Simulation summary

Ag3F8 (P21/c)
functional: r²SCAN shifted to the HSE06 gap
calculated offset of the absorption onset above the band gap: 0.02 eV
E_onset (direct absorption, α = 10/μm): 2.62 eV
α_direct at λ = 589 nm: 0.00 per μm
ideal solar cell efficiency for a 0.5 μm thick absorber with direct absorption only: 12.1 %

monoclinic manganese disulfide (MnS2) (C2/m, no. 12)
functional: r²SCAN+rVV10 shifted to the HSE06 gap
calculated offset of the absorption onset above the band gap: 0.70 eV
E_onset (direct absorption, α = 10/μm): 1.68 eV
α_direct at λ = 589 nm: 33 per μm
ideal solar cell efficiency for a 0.5 μm thick absorber with direct absorption only: 12.7 %

orthorhombic Ca2ZnAsP (Cmc21, no. 36)
functional: r²SCAN shifted to the HSE06 gap
calculated offset of the absorption onset above the band gap: 0.37 eV
E_onset (direct absorption, α = 10/μm): 2.66 eV
α_direct at λ = 589 nm: 3.1 per μm
ideal solar cell efficiency for a 0.5 μm thick absorber with direct absorption only: 19.4 %

rhombohedral TaV2MoO6 (R3, no. 146)
functional: r²SCAN+U shifted to the HSE06 gap
calculated offset of the absorption onset above the band gap: 0.03 eV
E_onset (direct absorption, α = 10/μm): 2.46 eV
α_direct at λ = 589 nm: 0.00 per μm
ideal solar cell efficiency for a 0.5 μm thick absorber with direct absorption only: 17.7 %

orthorhombic Ba2MnZrS5 (Cmc21, no. 36)
functional: r²SCAN+rVV10 shifted to the HSE06 gap
calculated offset of the absorption onset above the band gap: 0.42 eV
E_onset (direct absorption, α = 10/μm): 2.99 eV
α_direct at λ = 589 nm: 1.0 per μm
ideal solar cell efficiency for a 0.5 μm thick absorber with direct absorption only: 17.4 %

tetragonal Ho2ReO5 (I4/m, no. 87)
functional: r²SCAN shifted to the HSE06 gap
remark: 4f levels left out
calculated offset of the absorption onset above the band gap: 0.08 eV
E_onset (direct absorption, α = 10/μm): 3.73 eV
α_direct at λ = 589 nm: 1.7 per μm
ideal solar cell efficiency for a 0.5 μm thick absorber with direct absorption only: 19.0 %

wurtzite-stannite Cu2ZnGeS4 (Pmn21)
functional: r²SCAN shifted to the HSE06 gap
calculated offset of the absorption onset above the band gap: 0.15 eV
E_onset (direct absorption, α = 10/μm): 2.84 eV
α_direct at λ = 589 nm: 3.3 per μm
ideal solar cell efficiency for a 0.5 μm thick absorber with direct absorption only: 23.5 %

monoclinic RhGeTe (P21/c, no. 14)
functional: r²SCAN shifted to the HSE06 gap
calculated offset of the absorption onset above the band gap: 0.35 eV
E_onset (direct absorption, α = 10/μm): 1.27 eV
α_direct at λ = 589 nm: 37 per μm
ideal solar cell efficiency for a 0.5 μm thick absorber with direct absorption only: 17.3 %

monoclinic Tl2Y2PaSe6 (C2/m, no. 12)
functional: r²SCAN+rVV10 shifted to the HSE06 gap
calculated offset of the absorption onset above the band gap: 0.06 eV
E_onset (direct absorption, α = 10/μm): 4.27 eV
α_direct at λ = 589 nm: 0.00 per μm
ideal solar cell efficiency for a 0.5 μm thick absorber with direct absorption only: 12.9 %

triclinic Y6OsI10 (P-1, no. 2)
functional: r²SCAN+rVV10 shifted to the HSE06 gap
calculated offset of the absorption onset above the band gap: 0.06 eV
E_onset (direct absorption, α = 10/μm): 0.89 eV
α_direct at λ = 589 nm: 5.9 per μm
ideal solar cell efficiency for a 0.5 μm thick absorber with direct absorption only: 14.9 %

trigonal zinc oxide (ZnO) (P3m1, no. 156)
functional: r²SCAN shifted to the HSE06 gap
calculated offset of the absorption onset above the band gap: 0.01 eV
E_onset (direct absorption, α = 10/μm): 3.14 eV
α_direct at λ = 589 nm: 0.00 per μm
ideal solar cell efficiency for a 0.5 μm thick absorber with direct absorption only: 12.5 %

tetragonal La3YCu2O8 (P4mm, no. 99)
functional: r²SCAN shifted to the HSE06 gap
calculated offset of the absorption onset above the band gap: 0.87 eV
E_onset (direct absorption, α = 10/μm): 3.11 eV
α_direct at λ = 589 nm: 0.00 per μm
ideal solar cell efficiency for a 0.5 μm thick absorber with direct absorption only: 3.4 %

RbHg2UCl6 (P-3m1)
functional: r²SCAN+rVV10 shifted to the HSE06 gap
calculated offset of the absorption onset above the band gap: 0.21 eV
E_onset (direct absorption, α = 10/μm): 3.73 eV
α_direct at λ = 589 nm: 0.00 per μm
ideal solar cell efficiency for a 0.5 μm thick absorber with direct absorption only: 9.5 %

rhombohedral AgIrF6 (R-3, no. 148)
functional: r²SCAN shifted to the HSE06 gap
calculated offset of the absorption onset above the band gap: 0.02 eV
E_onset (direct absorption, α = 10/μm): 1.43 eV
α_direct at λ = 589 nm: 43 per μm
ideal solar cell efficiency for a 0.5 μm thick absorber with direct absorption only: 32.2 %

orthorhombic ScI2Br (Immm, no. 71)
functional: r²SCAN+rVV10 shifted to the HSE06 gap
calculated offset of the absorption onset above the band gap: 0.37 eV
E_onset (direct absorption, α = 10/μm): 3.30 eV
α_direct at λ = 589 nm: 0.00 per μm
ideal solar cell efficiency for a 0.5 μm thick absorber with direct absorption only: 5.1 %

Cs2HfTe3 (Cmcm)
functional: r²SCAN+rVV10 shifted to the HSE06 gap
calculated offset of the absorption onset above the band gap: 0.00 eV
E_onset (direct absorption, α = 10/μm): 1.67 eV
α_direct at λ = 589 nm: 5.6 per μm
ideal solar cell efficiency for a 0.5 μm thick absorber with direct absorption only: 30.3 %